Computed values

Formula	System	Theory	Remark	ε(+2/+1) − E_VBM (monolayer MoS2) [eV]	ε(+2/0) − E_VBM (monolayer MoS2) [eV]
O vacancy near the interface of amorphous Al2O3 on single-layer MoS2	within a-Al2O3, 4.4 Å beyond interface 1, first shell of 3 Al	TASK	one site in one model; one charge is only metastable; includes a wider rearrangement of the stack; not converged with the cell's size; a lower structure may be missing; the same calculation in HSE06 missed its lab check	2.66	2.61